- Sc5SiS4 [I4/m, no. 87]: DFT (r2SCAN) (remark: without LO-TO splitting) highest phonon wavenumber at q = 0 (without LO–TO splitting) 390 cm-1
- BaNbO2N [P4mm, no. 99]: DFT (r2SCAN) (remark: without LO-TO splitting) highest phonon wavenumber at q = 0 (without LO–TO splitting) 807 cm-1
- manganese rhodium sulfide Mn2RhS6 [C2/m, no. 12]: r²SCAN+rVV10 (remark: has imaginary modes; without LO-TO splitting) highest phonon wavenumber at q = 0 (without LO–TO splitting) 361 cm-1
- barium neodymium iron sulfide BaNd2FeS5 [I4/mcm, no. 140]: r²SCAN+U (remark: has imaginary modes; without LO-TO splitting) highest phonon wavenumber at q = 0 (without LO–TO splitting) 376 cm-1
- Cu3VSe2S2 [Cmm2, no. 35]: DFT (r2SCAN) (remark: without LO-TO splitting) highest phonon wavenumber at q = 0 (without LO–TO splitting) 440 cm-1
- copper iron indium selenide CuFe2InSe4 [I-42m, no. 121]: DFT (r2SCAN) (remark: without LO-TO splitting) highest phonon wavenumber at q = 0 (without LO–TO splitting) 225 cm-1
- pyrochlore dysprosium ruthenate: DFT (r2SCAN) (remark: without LO-TO splitting) highest phonon wavenumber at q = 0 (without LO–TO splitting) 699 cm-1
- BaSi6ON8 [Imm2, no. 44]: DFT (r2SCAN) (remark: without LO-TO splitting) highest phonon wavenumber at q = 0 (without LO–TO splitting) 1157 cm-1
- copper iron oxide CuFe5O8 [F-43m, no. 216]: r²SCAN+U (remark: without LO-TO splitting) highest phonon wavenumber at q = 0 (without LO–TO splitting) 649 cm-1
- HgC3NH4Cl2 [P-1, no. 2]: r²SCAN+rVV10 (remark: without LO-TO splitting) highest phonon wavenumber at q = 0 (without LO–TO splitting) 3165 cm-1
- Li2AlO(BO3) [P2_1/c, no. 14]: DFT (r2SCAN) (remark: without LO-TO splitting) highest phonon wavenumber at q = 0 (without LO–TO splitting) 1431 cm-1
- double perovskite Ca2CrSbO6: r²SCAN+U (remark: without LO-TO splitting) highest phonon wavenumber at q = 0 (without LO–TO splitting) 753 cm-1
- calcium iron fluoride CaFe2F10 [Pc, no. 7]: r²SCAN+U (remark: without LO-TO splitting) highest phonon wavenumber at q = 0 (without LO–TO splitting) 754 cm-1
- UH12C8O6 [P-1, no. 2]: r²SCAN+rVV10 (remark: without LO-TO splitting) highest phonon wavenumber at q = 0 (without LO–TO splitting) 3095 cm-1
- lithium calcium arsenide LiCaAs [Pnma, no. 62]: DFT (r2SCAN) (remark: without LO-TO splitting) highest phonon wavenumber at q = 0 (without LO–TO splitting) 387 cm-1
- Mo2O4(P2O7) [Pnma, no. 62]: DFT (r2SCAN) (remark: without LO-TO splitting) highest phonon wavenumber at q = 0 (without LO–TO splitting) 1276 cm-1
- NaBaBO3 [C2/m, no. 12]: DFT (r2SCAN) (remark: without LO-TO splitting) highest phonon wavenumber at q = 0 (without LO–TO splitting) 1229 cm-1
- La4N2Te3 [Pnma]: r²SCAN+rVV10 (remark: without LO-TO splitting) highest phonon wavenumber at q = 0 (without LO–TO splitting) 552 cm-1
- Li2CaGeO4 (lithium calcium germanate) [I-42m, no. 121]: DFT (r2SCAN) (remark: without LO-TO splitting) highest phonon wavenumber at q = 0 (without LO–TO splitting) 732 cm-1
- copper cobalt platinum sulfide CuCoPtS4 [Imma, no. 74]: DFT (r2SCAN) (remark: without LO-TO splitting) highest phonon wavenumber at q = 0 (without LO–TO splitting) 410 cm-1
- AgAl3As2Te2 [P-4m2]: r²SCAN+rVV10 (remark: without LO-TO splitting) highest phonon wavenumber at q = 0 (without LO–TO splitting) 380 cm-1
- C10H8MnO6 [C2/c, no. 15]: r²SCAN+rVV10 (remark: without LO-TO splitting) highest phonon wavenumber at q = 0 (without LO–TO splitting) 3209 cm-1
- Sn3GeSe4 [Pm, no. 6]: r²SCAN+rVV10 (remark: without LO-TO splitting) highest phonon wavenumber at q = 0 (without LO–TO splitting) 210 cm-1
- thortveitite-type manganese pyroarsenate: r²SCAN+U (remark: has imaginary modes; without LO-TO splitting) highest phonon wavenumber at q = 0 (without LO–TO splitting) 957 cm-1